Q: What does DFT-r2SCAN give for Zr2Pd4Cu3 (C2/m)?
A: The volume-normalized absorption cross section of a small nanosphere in water (400–700 nm) is 12 μm²/μm³ and the volume-normalized absorption cross section of a small nanosphere in water (700–1350 nm) is 5.4 μm²/μm³.

Q: What does r2SCAN+rVV10 give for HgSn3SbAs (P21/m)?
A: The volume-normalized absorption cross section of a small nanosphere in water (400–700 nm) is 7.1 μm²/μm³ and the volume-normalized absorption cross section of a small nanosphere in water (700–1350 nm) is 1.7 μm²/μm³.

Q: What does DFT-r2SCAN give for MgRhIn2 (Cmcm)?
A: The volume-normalized absorption cross section of a small nanosphere in water (400–700 nm) is 17 μm²/μm³ and the volume-normalized absorption cross section of a small nanosphere in water (700–1350 nm) is 4.7 μm²/μm³.

Q: What does DFT-r2SCAN give for YAu8Zn2 (C2/m)?
A: The volume-normalized absorption cross section of a small nanosphere in water (400–700 nm) is 17 μm²/μm³ and the volume-normalized absorption cross section of a small nanosphere in water (700–1350 nm) is 3.1 μm²/μm³.

Task: estimate the DFT-r2SCAN result for MnAu6Al (I4/mmm).
Answer: volume-normalized absorption cross section of a small nanosphere in water (400–700 nm) 23 μm²/μm³ and volume-normalized absorption cross section of a small nanosphere in water (700–1350 nm) 3.8 μm²/μm³

Q: What does r2SCAN+rVV10 give for CaY5Sb6 (C2/m)?
A: The volume-normalized absorption cross section of a small nanosphere in water (400–700 nm) is 13 μm²/μm³ and the volume-normalized absorption cross section of a small nanosphere in water (700–1350 nm) is 7.8 μm²/μm³.

Task: estimate the DFT-r2SCAN result for Sc3Rh (Pnma).
Answer: volume-normalized absorption cross section of a small nanosphere in water (400–700 nm) 17 μm²/μm³ and volume-normalized absorption cross section of a small nanosphere in water (700–1350 nm) 5.6 μm²/μm³

Task: estimate the DFT-r2SCAN result for Y4RuAg (F-43m).
Answer: volume-normalized absorption cross section of a small nanosphere in water (400–700 nm) 14 μm²/μm³ and volume-normalized absorption cross section of a small nanosphere in water (700–1350 nm) 5.2 μm²/μm³

Task: estimate the DFT-r2SCAN result for Hf4TaC5 (R-3m).
Answer: volume-normalized absorption cross section of a small nanosphere in water (400–700 nm) 14 μm²/μm³ and volume-normalized absorption cross section of a small nanosphere in water (700–1350 nm) 9.4 μm²/μm³

Q: What does DFT-r2SCAN give for antiperovskite Sm3TlC?
A: The volume-normalized absorption cross section of a small nanosphere in water (400–700 nm) is 13 μm²/μm³ and the volume-normalized absorption cross section of a small nanosphere in water (700–1350 nm) is 4.4 μm²/μm³.

Q: What does DFT-r2SCAN give for MgPdCu (Cm)?
A: The volume-normalized absorption cross section of a small nanosphere in water (400–700 nm) is 25 μm²/μm³ and the volume-normalized absorption cross section of a small nanosphere in water (700–1350 nm) is 4.2 μm²/μm³.

Task: estimate the DFT-r2SCAN result for RhPdSb (P4/nmm).
Answer: volume-normalized absorption cross section of a small nanosphere in water (400–700 nm) 16 μm²/μm³ and volume-normalized absorption cross section of a small nanosphere in water (700–1350 nm) 2.7 μm²/μm³

Task: estimate the DFT-r2SCAN result for Mg4HfIn5 (P4/mmm).
Answer: volume-normalized absorption cross section of a small nanosphere in water (400–700 nm) 9.3 μm²/μm³ and volume-normalized absorption cross section of a small nanosphere in water (700–1350 nm) 2.6 μm²/μm³

Task: estimate the DFT-r2SCAN result for LaNiZnN (P4/nmm).
Answer: volume-normalized absorption cross section of a small nanosphere in water (400–700 nm) 23 μm²/μm³ and volume-normalized absorption cross section of a small nanosphere in water (700–1350 nm) 6.5 μm²/μm³

Task: estimate the DFT-r2SCAN result for La2ScRh3As4 (P-4m2).
Answer: volume-normalized absorption cross section of a small nanosphere in water (400–700 nm) 15 μm²/μm³ and volume-normalized absorption cross section of a small nanosphere in water (700–1350 nm) 8.0 μm²/μm³

Task: estimate the DFT-r2SCAN result for Sr2Zn4Ge3Bi (P-4m2).
Answer: volume-normalized absorption cross section of a small nanosphere in water (400–700 nm) 11 μm²/μm³ and volume-normalized absorption cross section of a small nanosphere in water (700–1350 nm) 6.1 μm²/μm³

Q: What does DFT-r2SCAN give for Y5RhPd4 (P4/mmm)?
A: The volume-normalized absorption cross section of a small nanosphere in water (400–700 nm) is 31 μm²/μm³ and the volume-normalized absorption cross section of a small nanosphere in water (700–1350 nm) is 7.4 μm²/μm³.

Q: What does DFT-r2SCAN give for YGeS (I4/mmm)?
A: The volume-normalized absorption cross section of a small nanosphere in water (400–700 nm) is 22 μm²/μm³ and the volume-normalized absorption cross section of a small nanosphere in water (700–1350 nm) is 4.4 μm²/μm³.

Q: What does DFT-r2SCAN give for Zr7As2P2 (Imm2)?
A: The volume-normalized absorption cross section of a small nanosphere in water (400–700 nm) is 14 μm²/μm³ and the volume-normalized absorption cross section of a small nanosphere in water (700–1350 nm) is 5.3 μm²/μm³.

Q: What does DFT-r2SCAN give for Li2Mg3Ir2Al (P-4m2)?
A: The volume-normalized absorption cross section of a small nanosphere in water (400–700 nm) is 21 μm²/μm³ and the volume-normalized absorption cross section of a small nanosphere in water (700–1350 nm) is 4.5 μm²/μm³.

Q: What does DFT-r2SCAN give for Nb10Sn3Ge3 (Fmm2)?
A: The volume-normalized absorption cross section of a small nanosphere in water (400–700 nm) is 13 μm²/μm³ and the volume-normalized absorption cross section of a small nanosphere in water (700–1350 nm) is 4.5 μm²/μm³.

Task: estimate the DFT-r2SCAN result for Y2AuAl2 (P4/mbm).
Answer: volume-normalized absorption cross section of a small nanosphere in water (400–700 nm) 16 μm²/μm³ and volume-normalized absorption cross section of a small nanosphere in water (700–1350 nm) 6.1 μm²/μm³

Q: What does DFT-r2SCAN give for Th2CuC2 (I4/mmm)?
A: The volume-normalized absorption cross section of a small nanosphere in water (400–700 nm) is 14 μm²/μm³ and the volume-normalized absorption cross section of a small nanosphere in water (700–1350 nm) is 6.3 μm²/μm³.

Q: What does DFT-r2SCAN give for LaAu2Zn5 (Immm)?
A: The volume-normalized absorption cross section of a small nanosphere in water (400–700 nm) is 19 μm²/μm³ and the volume-normalized absorption cross section of a small nanosphere in water (700–1350 nm) is 3.8 μm²/μm³.

Q: What does DFT-r2SCAN give for HfPt2Zn2 (Fddd)?
A: The volume-normalized absorption cross section of a small nanosphere in water (400–700 nm) is 12 μm²/μm³ and the volume-normalized absorption cross section of a small nanosphere in water (700–1350 nm) is 3.3 μm²/μm³.

Q: What does DFT-r2SCAN give for Y3Ag3SbS8 (R-3m)?
A: The volume-normalized absorption cross section of a small nanosphere in water (400–700 nm) is 2.7 μm²/μm³ and the volume-normalized absorption cross section of a small nanosphere in water (700–1350 nm) is 1.1 μm²/μm³.

Q: What does DFT-r2SCAN give for DyRhIn (P-62m)?
A: The volume-normalized absorption cross section of a small nanosphere in water (400–700 nm) is 16 μm²/μm³ and the volume-normalized absorption cross section of a small nanosphere in water (700–1350 nm) is 6.3 μm²/μm³.

Q: What does DFT-r2SCAN give for La2RuAg (Amm2)?
A: The volume-normalized absorption cross section of a small nanosphere in water (400–700 nm) is 17 μm²/μm³ and the volume-normalized absorption cross section of a small nanosphere in water (700–1350 nm) is 5.1 μm²/μm³.

Task: estimate the DFT-r2SCAN result for Sc4SeS3 (Cmmm).
Answer: volume-normalized absorption cross section of a small nanosphere in water (400–700 nm) 45 μm²/μm³ and volume-normalized absorption cross section of a small nanosphere in water (700–1350 nm) 6.5 μm²/μm³

Q: What does DFT-r2SCAN give for Sr2Zn3Ga4Sn (P-4m2)?
A: The volume-normalized absorption cross section of a small nanosphere in water (400–700 nm) is 11 μm²/μm³ and the volume-normalized absorption cross section of a small nanosphere in water (700–1350 nm) is 5.4 μm²/μm³.

Task: estimate the DFT-r2SCAN result for Zr3Ir2PdAl3 (P-62m).
Answer: volume-normalized absorption cross section of a small nanosphere in water (400–700 nm) 13 μm²/μm³ and volume-normalized absorption cross section of a small nanosphere in water (700–1350 nm) 4.3 μm²/μm³

Q: What does DFT-r2SCAN give for Mg6Rh2Pd (P-3m1)?
A: The volume-normalized absorption cross section of a small nanosphere in water (400–700 nm) is 22 μm²/μm³ and the volume-normalized absorption cross section of a small nanosphere in water (700–1350 nm) is 5.6 μm²/μm³.